beta-tetrathiafulvalene (C₆H₄S₄), at 4 GPa by rVV10 => wavenumber of the lowest-lying optical phonon at the Brillouin zone centre (negative if imaginary) 37.34 cm-1
Mg2Hg2S3Te [Pmmm] by SevenNet-l3i5 (machine-learned potential) => wavenumber of the lowest-lying optical phonon at the Brillouin zone centre (negative if imaginary) -99.70 cm-1
tetragonal TiAu₂Zn [P4/mmm], with the lattice vectors of TiAu₂Al by SevenNet-l3i5 (machine-learned potential) (remark: doubtful: it relaxed to a cell whose proportions differ from the given one's by over 8%) => wavenumber of the lowest-lying optical phonon at the Brillouin zone centre (negative if imaginary) 47.49 cm-1
CsNaLaRuO6 [F-43m] by MACE-MPA-0 (machine-learned potential) => wavenumber of the lowest-lying optical phonon at the Brillouin zone centre (negative if imaginary) -68.27 cm-1